At the LAK on r2SCAN geometries level, a Ga atom (neighbours O at 1.82, 1.88 and 1.89 Å; H at 1.63 Å; nearest metal Zn at 3.16 Å; 1.63 Å from the defect) at an O vacancy holding one H (charge +1; as H on metal; the missing O was bonded to 2 Ga and 1 Zn; nearest metals Ga at 1.7 Å, Zn at 1.8 Å, Ga at 2.8 Å, Zn at 3.4 Å and Ga at 3.7 Å) in amorphous InGaZnO4 of low density (5.24 g/cm³) (remark: such values missed their lab check; a learned potential made the glass; the structure isn't a minimum in HSE06; includes a lasting rearrangement of the glass) shows a ⁷¹Ga quadrupole coupling constant (C_Q) of 9.6 MHz and a quadrupole asymmetry parameter η of 0.79.